Calculated properties

Formula	Symmetry	Case	Method	Result
LiNbPtZn	No. 216	-	r2SCAN, of the electrons alone, at long wavelengths	refractive index 4.960; birefringence 0.000
mercury(II) tellurite	No. 39	-	r2SCAN+rVV10	theoretical least direct gap 2.09 eV
CaGeS2	P21/m	-	r²SCAN	energy of formation -1.36 eV per atom
Hg2CdO2(SO4)	No. 2	-	r2SCAN+rVV10	largest Brillouin figure n⁷p²/ρv 136.8 10⁻⁹ m² s/kg; change of the mean refractive index with pressure 7.23 10⁻³ per GPa; largest acousto-optic figure of merit for longitudinal sound 9.50 10⁻¹⁵ s³/kg
LiSbP2Se6	P21	-	r²SCAN	density 4.19 g/cm³; energy above competing phases 49 meV/atom; cohesive energy 2.97 eV/atom
Cu14ZnB22O33	Cm	-	r²SCAN	net moment 0.00 μB per atom
MoBeSi	No. 129	-	r²SCAN	volume 13.0 Å³ per atom
KBaCeTaO6	F-43m	-	r2SCAN+rVV10	volume 15.1 Å³ per atom
LaGeSi	I41md	-	isotropic Eliashberg theory in PBEsol	superconducting temperature by isotropic Eliashberg theory 4.1 K
CaPdBi	F-43m	-	GGA-PBE	net moment 0.00 μB per atom
niobium oxide dibromide	No. 5	gap: HSE06, wavelength: 589, thickness: 500	an independent-particle absorption spectrum (r2SCAN, shifted to HSE06's gap)	theoretical height of the onset of absorption above the band gap 0.33 eV; absorption coefficient at 589 nm 1.30 per μm; limiting solar efficiency of a film 500 nm thick 12.4 %
ZrZnAl2	I4/mmm	-	r²SCAN	net moment 0.00 μB per atom